DFT results

Cd4Hg2S3TeSe2 (No. 8), biaxial ε∥ = -3.6%, (001) plane by PBEsol -> calculated band gap 0.00 eV
VFe4AlSi2 (No. 166), biaxial ε∥ = -2.25%, (10-10) plane by HSE06 -> calculated band gap 1.39 eV
Pt2InF8 (No. 12), biaxial ε∥ = +2%, (010) plane by HISS -> calculated band gap 0.00 eV
TiSe3 (P21/m), +3.6% shear strain between [010] and [100] by rVV10 -> calculated band gap 0.00 eV
B3N2P (No. 119), at 20 gigapascals by rev-vdW-DF2 -> calculated band gap 1.21 eV
CsMgZn3P3 (No. 25) by HSE06 -> calculated band gap 1.30 eV
ordered Mg0.5Cd0.5Te (No. 26) by B3LYP -> calculated band gap 2.69 eV
ordered YAgSe1.5S0.5 (No. 8), at 2 gigapascals by HSE06 -> calculated band gap 2.57 eV
orthorhombic BeSiN2 (Pna21), +1.6% biaxial strain in the (001) plane, other dimensions held by evGW0@r2SCAN -> calculated band gap 7.07 eV
CaRh2GaGe (No. 107) by r2SCAN -> calculated band gap 0.00 eV
ordered AgCd0.5Zn1.5Al0.5Ga0.5S4 (No. 1) by r2SCAN -> calculated band gap 2.21 eV
SrHfSi2O7 (Cmcm) by vdW-DF-cx -> calculated band gap 4.73 eV
bismuth selenide bromide (BiSeBr) (No. 11), at the lattice parameters of BiTeBr by GW (G₀W₀@PBE) -> calculated band gap 2.14 eV [expt.: unstrained BiSeBr (Pnma): optical gap = 1.54 eV (light polarised E perpendicular to c)]
LiAgB2O4 (No. 82) by revTPSS -> calculated band gap 2.52 eV
Nb2MoO8 (P1), +0.8% biaxial strain in the (001) plane by HSE06 -> calculated band gap 3.38 eV
YCuSn (No. 186), at the lattice parameters of YAuSn by WC -> calculated band gap 0.00 eV
GaBiSe (No. 11) by HSE06+D3(BJ) -> calculated band gap 0.72 eV
Au2HgGeTe4 (No. 121) by vdW-DF -> calculated band gap 0.00 eV
CsRbSbF5 (No. 38), +1.6% (100) biaxial strain, out-of-plane dimension fixed by HSE06 -> calculated band gap 6.07 eV
BaPtBiO6 (No. 149), under uniaxial strain of +0.5% in the [11-20] direction by MS2 -> calculated band gap 0.00 eV
Ge4Si3C (No. 156) by HSE06 -> calculated band gap 0.00 eV
InGa2Al2N5 (R3m) by B1WC -> calculated band gap 2.00 eV
ordered NbOI0.5Br1.5 (No. 1) by r2SCAN+D3(BJ)-ATM -> calculated band gap 1.05 eV
Mg4TaNbN6 (Cm), at 2.5 GPa by HSE06 -> calculated band gap 2.78 eV
ordered Sn0.5Ge0.5S0.25Se0.75 (No. 160), under uniaxial strain of -1.5% in the [11-20] direction by r2SCAN (remark: doubtful: the gap is so narrow that the bands may be crossed or inverted) -> calculated band gap 0.11 eV
Na4BrF3 (Pm-3m) by TPSSh -> calculated band gap 6.52 eV
Pb3Zn2SeTe4 (No. 160) by HISS+SOC -> calculated band gap 0.74 eV
MgZrN2 (No. 166), biaxial ε∥ = -2%, (0001) plane by PBEsol0 -> calculated band gap 2.48 eV
Ti4Ta4CrMo (P-1), -3.6% biaxial strain in the (001) plane by r2SCAN+SOC -> calculated band gap 0.00 eV
Co2FeAl (No. 225), biaxial ε∥ = -3%, (001) plane by LDA (VWN) -> calculated band gap 0.00 eV
VPbO2 (R-3m) by WC -> calculated band gap 0.00 eV
ilmenite-type magnesium titanium trioxide by LDA (VWN) -> calculated band gap 3.55 eV [expt.: band gap = 3.7 eV (geikielite)]